| Crystal | Space group | Theory | Result |
|---|---|---|---|
| YSc3 | Imm2 | r2SCAN meta-GGA | average Y Bader charge 0.41 e |
| ScAlTeO6 | P-31c | r2SCAN meta-GGA | convex hull distance ΔE_hull 24 meV/atom; cohesive energy 5.51 eV atom⁻¹; mass per unit volume 5.04 g/cm³; spin-orbit-corrected formation energy per atom -2.507 eV atom⁻¹ |
| BaCuBS3 | C2/m | r2SCAN meta-GGA | shear modulus μ 12.4 GPa; modulus of elasticity 33.0 GPa; ν 0.34; mass per unit volume 3.86 g/cm³; K 30.6 GPa; A^U 7.4 |
| Y4Rh2Zn5 | P2/m | r2SCAN meta-GGA | width of the photon-energy range with hyperbolic dispersion 0.00 eV; average interband ε₂ between 800 and 2500 nm 41 |
| Sr5Cr2N7 | P-1 | r2SCAN shifted to the HSE06 gap | calculated absorption onset relative to the band gap 0.15 eV; lowest photon energy with direct absorption coefficient α_dir ≥ 10 μm⁻¹ 3.26 eV; direct-transition absorption coefficient α(589 nm) 0.00 per μm; ideal solar cell efficiency η (thickness L = 0.5 μm, direct absorption) 13.3 % |
| MnRh6Cu | P4/mmm | r2SCAN meta-GGA | average Mn Bader charge 0.93 e; average Rh Bader charge -0.20 e; average Cu Bader charge 0.27 e |
| NiRuZnAl | F-43m | r2SCAN meta-GGA | minimum nickel–aluminum bond distance d_min 2.53 Å; minimum nickel–zinc bond distance d_min 2.53 Å; minimum ruthenium–zinc bond distance d_min 2.53 Å |
| Ac2PH2I | P-3m1 | r2SCAN meta-GGA | formation energy -1.3 eV atom⁻¹ |
| RbTl2In3F12 | R-3m | r2SCAN shifted to the HSE06 gap | lowest photon energy with direct absorption coefficient α_dir ≥ 1 μm⁻¹ 5.36 eV; calculated absorption onset relative to the band gap 0.16 eV; lowest photon energy with direct absorption coefficient α_dir ≥ 10 μm⁻¹ 5.64 eV; direct-transition absorption coefficient α(589 nm) 0.00 per μm; ideal solar cell efficiency η (thickness L = 0.5 μm, direct absorption) 0.0 % |
| CaPd12 | P6/mmm | r2SCAN meta-GGA | imaginary dielectric function ε_2 (interband only) at 0.5 eV 81; imaginary dielectric function ε_2 (interband only) at 0.75 eV 52; imaginary dielectric function ε_2 (interband only) at 1 eV 40; imaginary dielectric function ε_2 (interband only) at 1.25 eV 34; imaginary dielectric function ε_2 (interband only) at 1.5 eV 27; imaginary dielectric function ε_2 (interband only) at 2 eV 17 |
| Ag4Cu2F9 | C2/c | r2SCAN meta-GGA | Cu magnetic moment 0.88 Bohr magnetons |
| SrMg4Ge2 | P42/mnm | r2SCAN meta-GGA | cell volume per atom 23 Å^3/atom |
| SmEuCuS3 | Pnma | r2SCAN meta-GGA | elastic stiffness constant C44 42.7 GPa; elastic stiffness constant C55 27.5 GPa; elastic stiffness constant C66 37.4 GPa |
| PdAu2In4 | R-3m | r2SCAN meta-GGA | formation energy -0.3 eV atom⁻¹ |
| Zr3NbGa2C2 | P3m1 | r2SCAN meta-GGA | compression modulus 146 GPa |
| C6H5AsN2S2 | P-1 | r2SCAN+rVV10 | effective electron mass at 2° to the a direction 1.1 m_e; electron effective mass at 4° from the c axis 5.3 m_e; m_e* at 2° from the (010) plane normal 30 m_e |